Simulation summary

Calculations on Beᵢ in Si (charge +1, spin 1/2, about D3d symmetry, nucleus: Si with 4 Si at 2.35 to 2.37 Å, 4.47 Å from the atom with the most spin, mean of 6 alike) with HSE06 (remark: the isotropic part lacks core polarization) yield a smallest-magnitude principal value of the ²⁹Si hyperfine tensor of -19.2 MHz, an intermediate-magnitude principal value of the ²⁹Si hyperfine tensor of -19.9 MHz and a ²⁹Si HF tensor principal value Aii (largest in magnitude) of -20.7 MHz.
Calculations on Pd(Si) in β-N₄Si₃ (charge 0, spin 1, about C1 symmetry, nucleus: Si with 4 N at 1.68 to 1.74 Å, 3.07 Å from the atom with the most spin) with HSE06 (remark: the ground state is unsure; the isotropic part lacks core polarization) yield a smallest-magnitude principal value of the ²⁹Si hyperfine tensor of 1.54 MHz, an intermediate-magnitude principal value of the ²⁹Si hyperfine tensor of 2.71 MHz and a ²⁹Si HF tensor principal value Aii (largest in magnitude) of 3.60 MHz.
With HSE06, we obtain for Be on Si's site next to S on C's site in 4H-SiC (P63mc) (4H polytype, charge +1, spin 1/2, on the hexagonal site of Si and the quasi-cubic site of C, about C1 symmetry, nucleus: Si with 4 C at 1.87 to 1.89 Å, 1.87 Å from the atom with the most spin, the lower in isotropic coupling's size of 2 such) (remark: the isotropic part lacks core polarization) a smallest-magnitude principal value of the ²⁹Si hyperfine tensor of 23.3 MHz, an intermediate-magnitude principal value of the ²⁹Si hyperfine tensor of 24.0 MHz and a ²⁹Si HF tensor principal value Aii (largest in magnitude) of 25.3 MHz.
With HSE06, we obtain for Co on Si's site in zinc-blende SiGe (F-43m) (an ordered alloy, charge 0, spin 1/2, about C3v symmetry, nucleus: Si with 4 Ge at 2.39 to 2.40 Å, 3.92 Å from the atom with the most spin, mean of 3 alike) (remark: may be spin-contaminated; the isotropic part lacks core polarization) a smallest-magnitude principal value of the ²⁹Si hyperfine tensor of -7.10 MHz, an intermediate-magnitude principal value of the ²⁹Si hyperfine tensor of -8.74 MHz and a ²⁹Si HF tensor principal value Aii (largest in magnitude) of -9.25 MHz.